First-principles data

cubic Mn2AuS4 (Fd-3m) by r2SCAN => elastic constant (C11) 95.0 GPa, elastic constant (C12) 81.6 GPa, elastic constant (C44) 34.9 GPa
MgNiF5 (C2/c) by HSE06 => sizes of the largest moments within atomic spheres (Ni) 0.85 μB
cubic Co25Al4 (I-43m) by r2SCAN => computed band gap 0.00 eV
tetragonal Hf2Ni2InSb (I-42d) by r2SCAN => distance to the next valence band 0.00 eV
orthorhombic Sc2ZrIr (Cmcm) by r2SCAN => formation energy -0.58 eV per atom
trigonal Ba3YRu2O9 (P-3m1) by r2SCAN => electrons per atom (filled shells, Ba 5p) 5.9, band centre from the Fermi level (filled shells, Ba 5p) -12.07 eV, electrons per atom (filled shells, Y 4d) 1.3, band centre from the Fermi level (filled shells, Y 4d) -3.99 eV, electrons per atom (filled shells, Ru 4d) 5.7, band centre from the Fermi level (filled shells, Ru 4d) -4.37 eV
monoclinic NaGd3Ti2Sb2O14 (C2/m) by r2SCAN => volume 12.3 Å³ per atom
cubic ScMgAuGa (F-43m) by r2SCAN => volume 18.2 Å³ per atom
trigonal Ba2AlCr2F11 (P32) by r2SCAN+U shifted to the HSE06 gap => refractive index at long wavelengths 1.51, electronic permittivity 2.27, refractive index at 589 nm 1.51, birefringence at long wavelengths 0.003, birefringence at 589 nm 0.003, Abbe number 86
Hf3Zr3RhBi2 (P-62m) by r2SCAN => field gradient Vzz (Hf) -13.0 ×10²¹ V/m², field gradient's asymmetry (Hf) 0.28, quadrupole coupling size (Hf) 1056 MHz, highest NQR line (Hf) 225 MHz, field gradient Vzz (Zr) 6.59 ×10²¹ V/m², field gradient's asymmetry (Zr) 0.71
orthorhombic ScIrIn2 (Cmcm) by r2SCAN => electrons per atom (filled shells, In 5p) 2.2, band centre from the Fermi level (filled shells, In 5p) -3.38 eV
rhombohedral Sc4Ni2RuIn (R-3m) by r2SCAN => permittivity at 633 nm (ε1) 5.2, permittivity at 633 nm (ε2) 11
hexagonal HfTiSnC (P63mc) by r2SCAN => bulk modulus 145 GPa
tetragonal Ta4Rh5Zn (P4/mmm) by r2SCAN => elastic constant (C11) 337 GPa, elastic constant (C12) 173 GPa, elastic constant (C13) 196 GPa, elastic constant (C33) 345 GPa, elastic constant (C44) 107 GPa, elastic constant (C66) 51.7 GPa
triclinic Gd2W4O15 (P-1) by r2SCAN shifted to the HSE06 gap => onset of direct absorption at 1 per μm 5.26 eV, computed onset above band gap 0.09 eV, onset of direct absorption at 10 per μm 5.62 eV, direct absorption at 589 nm 0.00 per μm, efficiency of an ideal solar cell 0.5 μm thick by direct absorption 0.0 %
half-Heusler TaPtGa by r2SCAN => volume 18.2 Å³ per atom
orthorhombic Zr2TiCo3 (Imma) by r2SCAN => volume 15.5 Å³ per atom
orthorhombic U3Ni4Si4 (Immm) by r2SCAN => formation energy -0.60 eV per atom
trigonal TaNbCS2 (P3m1) by r2SCAN+rVV10 => wavelength (dip in reflectance) 630 nm, reflectance (dip in reflectance) 25 %
hexagonal Ti4ZnC2Bi (P-6m2) by r2SCAN => bulk modulus 126 GPa
hexagonal Hf2CP (P63/mmc) by r2SCAN => states at the Fermi level 0.37 per eV per atom
hexagonal ordered LiTa0.5Nb0.5S2 (P-6m2) by r2SCAN => electron effective mass 0.62 electron masses
monoclinic K4Na2Fe(HF2)3F6 (P2) by r2SCAN+U => nearest neighbours (H–F) 1.12 Å, nearest neighbours (Fe–F) 1.93 Å, nearest neighbours (Na–F) 2.21 Å, nearest neighbours (K–F) 2.74 Å
monoclinic Ac2FeSnO6 (P21/c) by r2SCAN+U => mean Bader basin volume (Fe) 9.3 Å³, mean Bader basin volume (Ac) 20.7 Å³, mean Bader basin volume (Sn) 9.6 Å³, mean Bader basin volume (O) 13.2 Å³